ωB97M-V//ωB97X-D3(BJ) predicts that the gas-phase ion-pair formation e⁻ + ZrCl3(NHMe) → ZrCl3⁻ + NHMe⁺ (rearranged) + e⁻ (remark: not checked against measurements; a ground state's spin is unsure) has a thermochemical threshold energy at 0 K of 8.53 eV. r²SCAN+rVV10//rev-vdW-DF2 predicts that CH3CH2CH2CH2 on Si-terminated C54-TiSi2(111) (remark: the same calculation in rev-vdW-DF2 missed its lab check) has a formation energy (against CH4(g) and H2(g)) of 2.24 eV. ωB97M-V//ωB97X-D3(BJ) gives cleavage of free SiF3(NCO)⁺ into SiF2(NCO) and F with the charge retained on the F fragment (remark: not checked against measurements) a dissociation energy at 0 K of 12.60 eV. ωB97M-V/SMD//B3LYP-D4 predicts that the first transition state in the aqueous cleavage of the Si-Cl bond of Si(OSiH3)(OH)2-Cl (a cluster model of SiO2 with leftover Cl) by F⁻ (3 further explicit waters, etchant at 1 mol/L, associative path; at this point: Si-F forms) has a Si-Cl Wiberg bond order (bond to the leaving group) of 0.73, an intrinsic atomic orbital charge on the central Si of 1.77 e, an intrinsic atomic orbital charge on the leaving Cl of -0.46 e and a Si-F Wiberg bond order (forming bond) of 0.16.